Simulation summary

TiLu₂MgO₆ (space group No. 123)
functional: PBEsol
volume: 11 Å³/atom